| Compound | Symmetry | Method | Result |
|---|---|---|---|
| NaSmSe2 | R-3m | r²SCAN+rVV10 shifted to the HSE06 gap | refractive index at 589 nm (E ⊥ c) 2.60; refractive index nc at 589 nm 2.42 |
| CsHSeO4 | P21/c | r²SCAN shifted to the HSE06 gap | refractive index at 589 nm at 49° to the c axis 1.59; refractive index nb at 589 nm 1.63; index of refraction at 589 nm along a principal axis tilted 27° from a 1.63 |
| Ra2HOAt | C2/m | r²SCAN shifted to the HSE06 gap + spin-orbit coupling | index of refraction at 589 nm along a principal axis tilted 23° from a 2.08; refractive index at 589 nm at 52° to the c axis 2.11; refractive index nb at 589 nm 2.11 |
| Ge4TeSe3 | R3m | r²SCAN shifted to the HSE06 gap + spin-orbit coupling | refractive index at 589 nm (E ⊥ c) 5.36; refractive index nc at 589 nm 5.07 |
| Ba2Sr3CaMg2Si4O16 | P3m1 | r²SCAN shifted to the HSE06 gap | refractive index at 589 nm (E ⊥ c) 1.75; refractive index nc at 589 nm 1.79 |
| EuAl2Se4 | Cccm | r²SCAN+rVV10 shifted to the HSE06 gap | na(589 nm) 2.31; refractive index nb at 589 nm 2.24; refractive index nc at 589 nm 2.24 |
| SbBO3 | Cc | r²SCAN+rVV10 shifted to the HSE06 gap | refractive index at 589 nm normal to the ab plane 1.85; na(589 nm) 1.97; refractive index nb at 589 nm 1.98 |
| AgGaAt4 | I-4 | r²SCAN shifted to the HSE06 gap + spin-orbit coupling | refractive index at 589 nm (E ⊥ c) 2.86; refractive index nc at 589 nm 2.93 |